{"compound": "Sc2PdAgGa4", "space_group": "Amm2", "method": "r2SCAN meta-GGA", "Ga 4s electron count per atom (filled states)": 1.1, "centre of gravity of the occupied Ga 4s states with respect to the Fermi energy [eV]": -7.03, "Ga 4p electron count per atom (filled states)": 2.4, "centre of gravity of the occupied Ga 4p states with respect to the Fermi energy [eV]": -3.31}